Calculated properties

amorphous SiO2 with a surface OH density of 4.1 nm⁻², band of the bend of CH bonded to two C (the 4th highest in wavenumber of 6 such; 2 modes per cell) at the reacting site after the step O-H* + SiPh(OMe)3 → O-SiPh(OMe)2* + MeOH, computational cell 1.5 nm² in area by rev-vdW-DF2 (remark: such values missed their lab check in r2SCAN+rVV10; one small patch, and a learned potential made the glass; the product may have lower forms) => harmonic wavenumber (intensity-weighted mean) 991 cm-1